gaseous BeBr2⁺, doublet, cation of: beryllium dibromide; ωB97X-D3(BJ); shortest Be-Br distance (center to ligand) 1.900 Å; longest Be-Br distance (center to ligand) 2.086 Å; Br-Be-Br angle 180 degrees